cubic Co2PtTe4 (space group Fd-3m, No. 227) by r2SCAN → computed energy gap 0.0 eV
orthorhombic InB4O7 (space group Pmn21, No. 31) by r2SCAN → separation of the two highest valence bands in the VBM spin channel 0.00 eV